| compound | case | method | remark | result |
|---|---|---|---|---|
| free-standing (100) slab of nonpolar orthorhombic (Pbcn) Hf0.5Zr0.5O2 with 6 cation layers | 1 O replaced (2 F for each) per 30 Å² surface cell per side, layer-by-layer Hf/Zr ordering, indices of the 4.9 × 5.7 × 5.2 Å bulk cell | one-shot HSE06 on r2SCAN+rVV10 orbitals and geometries | not checked against measurements; the bare film is only metastable | energy change from the bare film (per O replaced by 2 F, taking up HF and giving off H2O, negative if favorable) -2.731 eV; change in ionisation energy from the bare film (from the bulk band edge, mean of both faces) 0.76 eV |
| freestanding HfO2 membrane with (100) faces and 6 cation layers, derived from the antipolar orthorhombic Pbca polymorph | both surfaces with 1 × (2 Cl in place of one O) per 26 Å² cell each, indexed to a 10.0 Å × 5.2 Å × 5.0 Å cell | HSE06 on r2SCAN+rVV10 geometries | not checked against measurements; the bare film is only metastable | energy change from the bare film (per O replaced by 2 Cl, taking up HCl and giving off H2O, negative if favorable) -1.269 eV; change in ionisation energy from the bare film (from the bulk band edge, mean of both faces) 1.09 eV |